First-principles data

| Compound | Symmetry | Case | Functional | Remark | Result |
|---|---|---|---|---|---|
| B1 P2 Sb1 | P3m1, no. 156 | - | PET-MAD-S 1.6 (machine-learned potential) | - | stiffness matrix element C11 175.7 GPa; stiffness matrix element C12 40.29 GPa; stiffness matrix element C13 16.90 GPa; stiffness matrix element C33 110.6 GPa; stiffness matrix element C44 -0.93 GPa |
| Ga1 Rb1 Te2 | P63/mmc, no. 194 | - | PET-OMat-S (machine-learned potential) | - | stiffness matrix element C11 12.25 GPa; stiffness matrix element C12 52.20 GPa; stiffness matrix element C13 15.55 GPa; stiffness matrix element C33 53.96 GPa; stiffness matrix element C44 9.22 GPa |
| Sb2AlP3 | P-6m2 | - | MACE-MPA-0 (machine-learned potential) | - | stiffness matrix element C11 44.01 GPa; stiffness matrix element C12 65.39 GPa; stiffness matrix element C13 32.14 GPa; stiffness matrix element C33 69.69 GPa; stiffness matrix element C44 11.48 GPa |
| B2 ZrPd | - | - | PBEsol | doubtful: the cell is unstable against strain in DFT | stiffness matrix element C11 143.8 GPa; stiffness matrix element C12 159.3 GPa; stiffness matrix element C44 37.38 GPa |
| C2 Sb1 Ta1 | R3m, no. 160 | lattice fixed to that of SbVC2 | PBE+D3(BJ) | - | stiffness matrix element C11 263.9 GPa; stiffness matrix element C12 96.37 GPa; stiffness matrix element C13 26.90 GPa; stiffness matrix element C33 125.3 GPa; stiffness matrix element C44 -48.83 GPa |
| C1 Si1 Ta1 V1 | R3m, no. 160 | - | PET-OMat-S (machine-learned potential) | - | stiffness matrix element C11 248.9 GPa; stiffness matrix element C12 128.4 GPa; stiffness matrix element C13 158.4 GPa; stiffness matrix element C33 279.6 GPa; stiffness matrix element C44 -1.49 GPa |
| P1 Pt2 | Fm-3m, no. 225 | - | PBEsol | doubtful: the cell is unstable against strain in DFT | stiffness matrix element C11 115.3 GPa; stiffness matrix element C12 268.4 GPa; stiffness matrix element C44 36.25 GPa |
| Ga1 Sn2 | Fm-3m, no. 225 | - | LDA | - | stiffness matrix element C11 61.13 GPa; stiffness matrix element C12 50.50 GPa; stiffness matrix element C44 -6.58 GPa |
| beta-Sn3N4 | P63/m, no. 176 | - | PET-OMAD-S (machine-learned potential) | - | stiffness matrix element C11 151.2 GPa; stiffness matrix element C12 108.9 GPa; stiffness matrix element C13 68.74 GPa; stiffness matrix element C33 238.0 GPa; stiffness matrix element C44 -15.65 GPa |
| O2 Sn1 Zn1 | P4mm, no. 99 | - | PBE+D3(BJ) | doubtful: the cell is unstable against strain in DFT | stiffness matrix element C11 90.75 GPa; stiffness matrix element C12 83.98 GPa; stiffness matrix element C13 9.69 GPa; stiffness matrix element C33 20.34 GPa; stiffness matrix element C44 -5.15 GPa |
| Ag1 Ni4 Pd1 Sn2 | R3m, no. 160 | - | PET-OMat-S (machine-learned potential) | - | stiffness matrix element C11 199.2 GPa; stiffness matrix element C12 129.5 GPa; stiffness matrix element C13 102.3 GPa; stiffness matrix element C33 220.2 GPa; stiffness matrix element C44 10.66 GPa |
| Ti4Rh5Ni | P4/mmm | - | MACE-MPA-0 (machine-learned potential) | - | stiffness matrix element C11 164.1 GPa; stiffness matrix element C12 193.6 GPa; stiffness matrix element C13 134.9 GPa; stiffness matrix element C33 255.8 GPa; stiffness matrix element C44 50.70 GPa |